Calculated properties

Within r2SCAN+rVV10 shifted to the HSE06 gap, triclinic diiodine hexaoxide in No. 2 is found to have an energy at which direct absorption first reaches 1 per micrometre of 3.53 eV, a calculated absorption onset relative to the band gap of 0.06 eV, an energy at which direct absorption first reaches 10 per micrometre of 3.75 eV, an α at 589 nm (direct transitions only) of 0.00 per μm and an ideal PCE at 0.5 μm absorber thickness (direct transitions only) of 1.1 %.